Simulation summary

Formula & Symmetry & Theory & Remark & Enthalpy of formation [eV per atom] \\
\hline
InLi$_{6}$Ba$_{2}$ & P$\bar{3}$m1 & PET-OMat-S (machine-learned potential) & - & -0.10 \\
Sn4Se3Te & Pm & MACE-MPA-0 (machine-learned potential) & doubtful: it includes the strain energy of another functional's geometry & -0.39 \\
Cu$_{3}$Mg$_{2}$Ba & P4/mmm & PET-OMat-S (machine-learned potential) & - & 0.04 \\
MgCuInTe3 & Cm & DFT (r2SCAN) & - & -0.57 \\